DFT results

| formula | theory | work of separation [J/m²] | work of adhesion (at most twice the metal's surface energy) [J/m²] | contact angle [degrees] | spacing [Å] |
|---|---|---|---|---|---|
| Sn-ended Ti₂SnC(0001) with an Ag(001) overlayer | r²SCAN+rVV10 | 1.98 | 1.98 | 58 | 2.42 |